Simulation summary

Ni$_7$PtSn$_8$ (P$\bar{3}$m1) (-0.75% uniaxial strain parallel to [1$\bar{1}$00]) was studied in HISS, where its V/N equals 17.0 Å3/atom.

SiCl$_2$F$_3$I (Cmce) (at a pressure of 1 GPa) was studied in LDA, where its hole conductivity effective mass (directional harmonic mean) equals 1.201 m_e.

Within HSE06, Pt2Mo-type VNi$_2$ (under biaxial strain of +2.4% in the (001) plane) is found to have a DOS within ~0.2 eV of E$_F$ of 0.650 states/eV per atom, an average Fermi velocity of 4.723 10⁵ m/s, an elastic strain energy of 15.98 meV atom⁻¹ and an average in-plane normal stress (+ tensile, − compressive) of 9.318 GPa.

SeO$_2$Cl$_2$ (Fdd2) (at a pressure of 2 GPa) was studied in rev-vdW-DF2, where its V/N equals 19.9 Å3/atom.